amorphous HfO2 with 6.7 OH per nm², surface Hf atom (bonded to 6 O, and to I of the adsorbate; 3.1 Å below the adsorbate-free surface's top heavy atom) beside intact adsorbed SiI4, coverage 0.84 per nm² by r2SCAN ΔSCF on r2SCAN+rVV10 geometries (remark: its lab check passed, but had no case like this; one small patch, and a learned potential made the glass; its calibration, in a metal, may not carry over; at best metastable, as a reacted form is lower; less sure for a transition metal in a compound) -> Hf 4f7/2 binding energy (referenced to the vacuum level of the adsorbate-free surface, calibrated to one measured line) 20.93 eV